Ru-for-Cu substitution at the coincidence-site-lattice interface of θ-CuAl2(001) (Al-terminated) and TaN(0001) (WC-type, N-terminated), A = 1.08 nm² per solute, coincidence lattice of 3:15 surface meshes, azimuthal rotation 15°, TaN strained by 0.1% and -3.7%; r2SCAN meta-GGA (remark: not checked against measurements; an idealized interface, with no sites tried inside the TaN); ΔE_seg for the lowest-energy segregation site, bulk CuAl2 substitutional reference (negative = attractive): -0.35 eV
one adsorbed zirconium atom at a step with a triangular microfacet (B type) on the (0001) surface of hafnium; r2SCAN+rVV10 (remark: this method missed its lab check on metal adatoms; the slab's magnetism may be an artefact); adsorption energy at the step foot, relative to the free atom (negative = bound): -5.844 eV
reaction NiCl2* + SiCl3* → NiCl* + SiCl4* on Ni/Si-terminated NiSi(010) (axes b < a < c); optB88-vdW//rev-vdW-DF2 (remark: the same calculation in rev-vdW-DF2 missed its lab check; the top lies below the separated reactants or products); E_TS − E_IS, with the reactants adsorbed separately as the initial state: 0.46 eV
amorphous mixed oxide of indium, gallium and zinc in the atomic proportions 1:3:2, O atom (bonded to 2 In and 1 Zn; to 2 In and 2 Zn without the defect; 3.78 Å from the defect) at interstitial H (charge +1; as a hydroxyl; nearest metals Ga at 2.3 Å, Zn at 2.4 Å, Zn at 2.4 Å, Ga at 2.7 Å and Zn at 2.7 Å); LAK on r2SCAN geometries (remark: such values missed their lab check; a learned potential made the glass); electric quadrupole coupling constant C_Q of the O-17 nucleus: 3.84 MHz
polar orthorhombic (Pca21) HfO2 with La on 12.5% of the cation sites and Mo on 6.25% of the cation sites, zero external stress, random alloy modelled by one Hf26La4Mo2O64 SQS; DFT (PBEsol) (remark: not checked against measurements); mean high-frequency relative permittivity: 5.34
amorphous mixed oxide of indium, gallium and zinc in the atomic proportions 3:2:1, O atom (bonded to 2 In and 1 Ga at 1.83 to 2.22 Å), sample 6, generated by quenching, no defect introduced; r2SCAN meta-GGA (remark: such values missed their lab check; a learned potential made the glass); electric quadrupole coupling constant C_Q of the O-17 nucleus: 5.11 MHz; quadrupolar asymmetry parameter η_Q: 0.23
c-Si, complex of a lattice vacancy and a substitutional Bi dopant, charge 0, spin 1/2, about Cs symmetry, nucleus: Si with 3 Si at 2.34 to 2.35 Å and 1 Bi at 2.71 Å, 4.52 Å from the atom with the most spin, mean of 2 alike; HSE06 hybrid DFT (remark: the ground state is unsure; may be spin-contaminated; the isotropic part lacks core polarization); eigenvalue of A(²⁹Si) closest to zero: -33.4 MHz; ²⁹Si hyperfine parameter A_2 (principal values ordered by magnitude): -34.5 MHz; ²⁹Si HF tensor principal value A_ii (largest in magnitude): -67.1 MHz
zinc-blende AlAs, interstitial P atom, -1 charge state, 1 × 10²⁰ defects per cm³, excluding phonon scattering by free carriers; PBEsol (partly with r2SCAN force constants) + T-matrix and Boltzmann transport (remark: the same calculation in r2SCAN missed its lab check on dopants that give free carriers; the defect's scattering is probably a little low; from a small supercell, whose images affect the defect strongly); thermal conductivity (lattice part, 200 K): 32.7 W m-1 K-1; thermal conductivity (lattice part, 400 K): 20.1 W m-1 K-1; thermal conductivity (lattice part, 600 K): 14.8 W m-1 K-1
pristine molybdenum (110) substrate, Co atom (bonded to 5 C, and to Mo of the surface) of intact adsorbed dicobalt hexacarbonyl tert-butylacetylene, adsorption density 0.65 nm⁻²; PBEsol ΔSCF on r2SCAN+rVV10 geometries (remark: its lab check passed, but had no case like this; partly dissociated, with a bond stretched by over 18%; its calibration, in a metal, may not carry over; less sure for a transition metal in a compound); Co 2p3/2 binding energy (referenced to the Fermi level, calibrated to one measured line): 779.32 eV
polar orthorhombic (Pca21) HfO2 with Sr on 3.12% of the cation sites, compensating vacancies on 1.56% of the O sites and uncompensated vacancies on 1.56% of the O sites, stress-free, one quasi-random Hf31SrO62 cell, uniform polarization reversal with the polar and spacer layers swapping roles; r2SCAN meta-GGA (remark: the same calculation in r2SCAN+rVV10 missed its lab check; another path to the same state is lower; real films switch at far lower fields); intrinsic switching field from the maximum slope of the energy path, forward: 17.0 MV/cm; intrinsic switching field from the maximum slope of the energy path, backward: 11.9 MV/cm
HfB2 (No. 191), vacancy-mediated migration of Mn, at a Hf lattice site with a paired Hf vacancy, rich limits bounded by the pure elements or by spontaneously forming vacancies, no competing compounds included; PBEsol on r2SCAN geometries (remark: the same calculation in r2SCAN missed its lab check; may not be converged with the cell's size; diffusion in real samples may be far faster); Q with thermal equilibrium vacancies (Hf-rich limit): 10.54 eV; Q with thermal equilibrium vacancies (B-rich limit): 7.31 eV
GaN capped with SiO2 on its polar surfaces, O atom (bonded to 1 H at 0.97 Å, 1 Si at 1.69 Å and 1 Ga at 1.95 Å; bonded to the added H; 2.9 Å into the amorphous SiO2 from the interface at the N face (000-1) of GaN) at interstitial H (charge +1; 3.4 Å into the amorphous SiO2 from the interface at the N face (000-1) of GaN) in a stack; PBEsol ΔSCF on HSE06 geometries (remark: atoms' shifts narrowly missed their lab check; one small model of the interface); core-level shift (CLS) of O 1s from its mean binding energy inside the pristine (defect-free) amorphous SiO2: 2.11 eV; initial-state contribution to the O 1s core-level shift relative to the mean line position inside defect-free amorphous SiO2: 2.40 eV; core-hole screening part of the oxygen 1s XPS peak shift from the mean position inside the defect-free amorphous SiO2 layer: -0.29 eV
amorphous Al2O3 with an amorphous ZrO2 overlayer, O atom (bonded to 3 Zr at 2.00 to 2.10 Å; 2.5 Å from the defect's centre; 1.5 Å into the amorphous ZrO2 from the interface) at an O vacancy (charge 0; 1.9 Å into the amorphous ZrO2 from the interface) in a stack; PBEsol ΔSCF on HSE06 geometries (remark: atoms' shifts narrowly missed their lab check; one small model of the interface); core-level shift (CLS) of O 1s from its mean binding energy inside the pristine (defect-free) amorphous ZrO2: 0.23 eV; initial-state contribution to the O 1s core-level shift relative to the mean line position inside defect-free amorphous ZrO2: 0.08 eV; core-hole screening part of the oxygen 1s XPS peak shift from the mean position inside the defect-free amorphous ZrO2 layer: 0.15 eV
w-AlN, complex of a Ge atom occupying an Al lattice site and a Ga atom occupying an Al lattice site, charge 0, spin 1/2, about Cs symmetry, nucleus: N with 4 Al at 1.88 to 1.89 Å, 4.8 Å from the atom with the most spin; HSE06 hybrid DFT (remark: this charge is never the stable one; rough, as it's sensitive to the k-mesh); isotropic ¹⁴N hfcc: 8.71 MHz; axial part b of the ¹⁴N hyperfine interaction (A∥ = a_iso + 2b): 0.32 MHz
monoclinic ZrO2 (P21/c), C on O's site next to N on O's site, charge 0, spin 1/2, on the O site with 4 Zr at a mean 2.21 Å and the O site with 3 Zr at a mean 2.09 Å, about C1 symmetry, nucleus: Zr with 5 O at 2.05 to 2.20 Å, 1 N at 2.11 Å and 1 C at 2.17 Å, 2.11 Å from the atom with the most spin; HSE06 hybrid DFT (remark: this charge is never the stable one; the isotropic part is numerically unsure by about 3 MHz; the isotropic part lacks core polarization); isotropic ⁹¹Zr HFCC: 9.03 MHz
amorphous BN with sp² bonding, reaction B-N + H2 → B-H + H-N of one molecule with one B-N bond, single site chosen for a low-energy TS and product: bond length 1.51 Å, B under attack bound to 3 N, departing N bound to 3 B with angles of 105° and 135° to that bond; transition-state theory on r2SCAN+rVV10 (remark: not checked against measurements; the glass is a bond-switching model; no tunnelling or back reaction); log₁₀(k_0/s⁻¹) at 25 °C, with the zero-point term absorbed into the prefactor k_0: 12.0; log10 rate coefficient (s⁻¹, molecule already at the bond, 400 °C): 5.2; log₁₀ of the pseudo-first-order rate constant per bond in s⁻¹, in equilibrium with gas at 1 bar and 400 °C: -1.7; log₁₀(k_0/s⁻¹) at 400 °C, with the zero-point term absorbed into the prefactor k_0: 12.1; log10 rate coefficient (s⁻¹, molecule already at the bond, 900 °C): 8.0; log₁₀ of the pseudo-first-order rate constant per bond in s⁻¹, in equilibrium with gas at 1 bar and 900 °C: 1.8